Calculated properties

Compound & Space group & System & Theory & Remark & Result \\
\hline
ordered ZnSiSb$_{0.5}$As$_{1.5}$ & #5 & Cu$_{\mathrm{Zn}}$ defect & r2SCAN, against HSE06's band edges & - & acceptor transition level relative to the valence band maximum 0.04 eV; energy separation between the deepest defect level and the nearest band edge 0.04 eV \\
A15 Ti3Ir & Pm-3n & (100) surface & r2SCAN+rVV10 & - & electron work function 3.9 eV \\
ZrB & R-3m & - & r²SCAN & - & bulk elastic modulus 157 GPa \\
intermetallic MoZn$_7$ & #225 & C$_{\mathrm{i}}$ defect & r²SCAN & sensitive to the k-mesh & C–host binding energy for a single guest atom -1.89 eV \\